DFT results

| formula | space group | method | bulk modulus [GPa] |
|---|---|---|---|
| Ag-Pt-Cu compound AgPt2Cu | Pmmm | DFT (PBEsol) | 205 |
| ordered Ga0.5Al0.5Se | P-6m2 | rVV10 | 32 |
| Y2SSe2 | Immm | DFT-LDA | 51 |
| Sc-Ag-Al compound Sc3AgAl2 | P4/mmm | DFT (PBEsol) | 84 |
| NiRhSi4 (nickel rhodium silicide) | P4/mmm | DFT (PBEsol) | 172 |
| CaPtBr6 (calcium platinum bromide) | R-3 | DFT (PBEsol) | 27 |
| BaSr2CaO4 (barium strontium calcium oxide) | Cmmm | DFT (PBEsol) | 92 |
| MgTlAsCl6 | P312 | rVV10+SOC | 22 |
| In2B4P3Sb3 | P3m1 | PET-OMAD-S (machine-learned potential) | 87 |
| Ta-Ni-Cu compound TaNi4Cu | F-43m | MACE-MPA-0 (machine-learned potential) | 225 |
| Zn5S2SeTe2 | R3m | PET-OMat-S (machine-learned potential) | 52 |
| Ta-Mo compound TaMo2 | P4/mmm | PET-OMat-S (machine-learned potential) | 233 |